Compound & Case & Theory & Remark & Closest contact with a surface H atom [angstrom] \\
\hline
2-atom Pt cluster on H-passivated Si(111) with one H per surface Si atom & energetically lowest form found, including reactive binding to the surface & r²SCAN+rVV10 & it reacts with the surface, and a lower structure may well be missing & 1.81 \\